First-principles data

SevenNet-l3i5 (machine-learned potential) run on ZnReF6 (space group R-3), (11-20) surface, 12.9 Å film finished: surface energy γ = 0.55 J/m^2
r²SCAN run on RuZnO4 (space group #13), (0 0 1) surface plane, 10.0 Å slab finished: surface energy γ = 1.01 J/m^2
GGA-PBEsol run on Sc5Ag4Al (space group P4/mmm), (110) surface, 7.2 Å film finished: surface energy γ = 1.35 J/m^2
WC run on hcp Ni, (11-20) surface plane, 7.3 Å slab (remark: doubtful: it includes the strain energy of another functional's geometry) finished: surface energy γ = 2.59 J/m^2 [measured: Ni (Fm-3m): mean surface energy 2.28 J/m² (crystal-vapor)]
r²SCAN run on Pd3Ag8 (space group #12), (1 0 0) surface plane, 8.6 Å slab finished: surface energy γ = 1.24 J/m^2
SevenNet-l3i5 (machine-learned potential) run on V4AlC2P (space group P-6m2), (11-20) surface, 5.9 Å film finished: surface energy γ = 2.51 J/m^2
HSE run on Pt4AuCu (space group P4/mmm), (110) surface, 7.8 Å film (remark: doubtful: it includes the strain energy of another functional's geometry) finished: surface energy γ = 1.76 J/m^2
rSCAN run on RbClF (space group #139), (1 1 0) surface plane, 8.4 Å slab (remark: doubtful: it includes the strain energy of another functional's geometry) finished: surface energy γ = 0.14 J/m^2
GGA-PBEsol run on CsCl-type FeSi, (1 1 0) surface plane, 9.7 Å slab finished: surface energy γ = 2.04 J/m^2
vdW-DF2 run on MgZn3O4 (space group Cmcm), (100) surface, 7.8 Å film (remark: doubtful: it includes the strain energy of another functional's geometry) finished: surface energy γ = 2.54 J/m^2
r²SCAN run on HfZr2NbN4 (space group #123), (1 1 0) surface plane, 4.5 Å slab finished: surface energy γ = 1.50 J/m^2
HSE run on ScNi2B2C (space group #139), (1 0 0) surface plane, 8.4 Å slab (remark: doubtful: it includes the strain energy of another functional's geometry) finished: surface energy γ = 2.48 J/m^2
DFT-LDA run on CsRbZn2P2 (space group #164), (11-20) surface plane, 4.1 Å slab (remark: doubtful: it includes the strain energy of another functional's geometry) finished: surface energy γ = 0.47 J/m^2
MACE-MPA-0 (machine-learned potential) run on ordered BaSn0.5Ge0.5 (space group #38), (0 1 0) surface plane, 10.3 Å slab finished: surface energy γ = 0.58 J/m^2
vdW-DF3-opt1 run on Sr4Zn (space group #87), (0 0 1) surface plane, 8.0 Å slab (remark: doubtful: it includes the strain energy of another functional's geometry) finished: surface energy γ = 0.55 J/m^2
HSE run on CdHg4SSe4 (space group #44), (1 0 0) surface plane, 8.6 Å slab (remark: doubtful: it includes the strain energy of another functional's geometry) finished: surface energy γ = 0.18 J/m^2
r2SCAN+D3(BJ)-ATM run on PdAu3Al (space group C2/m), (110) surface, 11.4 Å film (remark: doubtful: it includes the strain energy of another functional's geometry) finished: surface energy γ = 1.44 J/m^2
optB86b-vdW run on Mg2ZrO4 (space group #12), (0 1 0) surface plane, 5.0 Å slab (remark: doubtful: it includes the strain energy of another functional's geometry) finished: surface energy γ = 1.81 J/m^2
SevenNet-0+D3(BJ) (machine-learned potential) run on BeZn3Te4 (space group #121), (1 0 0) surface plane, 14.9 Å slab finished: surface energy γ = 0.89 J/m^2
HSE run on Ag4Al3 (space group #160), (11-20) surface plane, 4.4 Å slab (remark: doubtful: it includes the strain energy of another functional's geometry) finished: surface energy γ = 0.99 J/m^2
PET-MAD-S 1.6 (machine-learned potential) run on Ca2AgCu2 (space group #15), (0 1 0) surface plane, 5.6 Å slab finished: surface energy γ = 0.84 J/m^2
DFT-LDA run on ordered AlP0.75As0.25 (space group #156), (11-20) surface plane, 9.7 Å slab (remark: doubtful: it includes the strain energy of another functional's geometry) finished: surface energy γ = 0.93 J/m^2
rev-vdW-DF2 run on Ge6TeSe5 (space group #8), (0 1 0) surface plane, 17.8 Å slab (remark: doubtful: it includes the strain energy of another functional's geometry) finished: surface energy γ = 0.50 J/m^2
HSE run on Ta4NbC4 (space group #87), (0 0 1) surface plane, 8.9 Å slab (remark: doubtful: it includes the strain energy of another functional's geometry) finished: surface energy γ = 2.02 J/m^2